Simulation summary

compound  system  theory  remark  core-level Rh 3d5/2 binding energy (from the Fermi level, calibrated to one measured line) [eV]  core-level Rh 3d5/2 binding-energy shift (relative to the substrate's own line) [eV]
pristine Rh(111)  surface Rh atom (bonded to 9 Rh, and to C of the adsorbate; level with the adsorbate-free surface's top heavy atom; one of 6 alike) beside reacted InMe3 (split into CH3In (on Rh) and 2 × CH3 (on Rh)), coverage 1.01 × 10¹⁴ cm⁻²  PBEsol ΔSCF on r²SCAN+rVV10 geometries  its lab check passed, but had no case like this; other products may be lower  306.97  -0.25